DFT results

| Crystal | Symmetry | Theory | Result |
|---|---|---|---|
| intermetallic VCrRh6 | P-6m2 | r2SCAN + spin-orbit coupling | magnetic anisotropy constant 0.24 MJ/m³; magnetic anisotropy energy 0.16 meV per magnetic atom |
| LaScRuSi2 | I-4m2 | r2SCAN | electrons per atom (filled shells, La 5d) 2.3; band centre from the Fermi level (filled shells, La 5d) -2.31 eV; electrons per atom (filled shells, La 4f) 0.2; band centre from the Fermi level (filled shells, La 4f) -1.73 eV; electrons per atom (filled shells, Sc 3d) 1.8; band centre from the Fermi level (filled shells, Sc 3d) -1.91 eV |
| intermetallic Ca2La3Sn4 | P21/c | r2SCAN | sizes of spin moments (with spin-orbit coupling, La) 0.10 μB; net spin moment (with spin-orbit coupling) 0.85 μB per formula unit |
| Ni4AuSe8 (nickel gold selenide) | F-43m | r2SCAN | states at Fermi level with spin-orbit coupling 0.63 per eV per atom |